Computed values

formula	space group	system	method	remark	defect formation energy [eV]
NiAl2	No. 164	neutral Ni vacancy, supercell of 27 atoms, under nickel-rich conditions	LDA	doubtful: it includes the strain energy of another functional's geometry	1.74
ordered Sn0.25Si0.75C	No. 215	neutral Si vacancy, 32-atom cell, μi = μi(pure element)	PBE+D3(BJ)	doubtful: it includes the strain energy of another functional's geometry	7.38
TiSb2	No. 140	neutral H interstitial, supercell of 24 atoms, under antimony-rich conditions	PBE	doubtful: it includes the strain energy of another functional's geometry	1.05
ordered Ga0.5Al0.5As	No. 156	neutral As vacancy (site 4 of 6), 48-atom cell, μi = μi(pure element)	PET-OMat-S (machine-learned potential)	-	3.51
B11 ZrAg	-	neutral Zr vacancy, supercell of 32 atoms, under zirconium-rich conditions	r2SCAN	-	2.85
Sn3SeTe2	No. 164	neutral Sn vacancy (next to 6 Te), 24-atom cell, μi = μi(pure element)	PBEsol	doubtful	0.80
Sb2AsS2	No. 12	neutral S-on-As antisite defect, 30-atom cell, μi = μi(pure element)	PBE+D3(BJ)	-	-0.12
ScBi2AlO6	No. 146	neutral Sc-on-Bi antisite defect (site 2 of 2), 30-atom cell, μi = μi(pure element)	PBE	-	-5.09
ordered Sn0.125Si0.375Ge0.5	No. 215	neutral Ge vacancy, 32-atom cell, μi = μi(pure element)	r2SCAN	-	2.43
Ge2SiN4	No. 9	neutral Si vacancy, 28-atom cell, μi = μi(pure element)	PBE	doubtful: it includes the strain energy of another functional's geometry	9.74
ordered AlSe0.5S0.5	-	neutral S vacancy in a sheet, 36-atom cell, μi = μi(pure element)	revPBE+D3(BJ)	doubtful: it includes the strain energy of another functional's geometry	4.09
Ti3Co3Ge2Si	P3	neutral Co vacancy, 27-atom cell, from the pure elements	rev-vdW-DF2	doubtful: it includes the strain energy of another functional's geometry	1.63
orthorhombic LaScO3	Pnma	neutral La-on-Sc antisite, 40-atom cell, from the pure elements	PET-OMat-S (machine-learned potential)	-	2.17
AgCuIn2Se4	No. 82	neutral Cu-on-Ag antisite defect, 32-atom cell, μi = μi(pure element)	PW91	doubtful: it includes the strain energy of another functional's geometry	0.00
TiTaTe4	No. 164	neutral Te vacancy (next to 3 Ti), 24-atom cell, μi = μi(pure element)	PBE+D3(BJ)	-	2.94
CuO	No. 131	neutral O interstitial, supercell of 32 atoms, under copper-rich conditions	PET-OMat-S (machine-learned potential)	-	2.82
KYOS	Pmm2	neutral K vacancy, 32-atom cell, from the pure elements	PBEsol	-	2.28
Sr2PbO4-type Cd2SnO4	-	neutral Sn-on-Cd antisite defect, 28-atom cell, μi = μi(pure element)	r2SCAN	doubtful: it includes the strain energy of another functional's geometry	0.84
BiSbSTe2	-	neutral S vacancy (next to 2 Bi and 4 Sb) in a sheet, 20-atom cell, μi = μi(pure element)	PBEsol	doubtful	1.81
ordered Ge0.0625Si0.9375	No. 8	neutral Si vacancy (site 3 of 15), supercell of 48 atoms, under silicon-rich conditions	r2SCAN	doubtful	3.99
GeSi2	Cm	neutral Si vacancy (site 2 of 8), 36-atom cell, Ge-rich	MACE-MPA-0 (machine-learned potential)	-	2.58
magnesite (MgCO3)	No. 167	neutral C interstitial, 30-atom cell, μi = μi(pure element)	PBEsol	-	5.72
Pb6SSe3Te2	Pm	neutral S-on-Pb antisite (site 2 of 6), 24-atom cell, from the pure elements	PBEsol	-	2.08
antiperovskite Y3TlC	No. 221	neutral Y-on-Tl antisite defect, 40-atom cell, μi = μi(pure element)	TPSS	doubtful: it includes the strain energy of another functional's geometry	3.51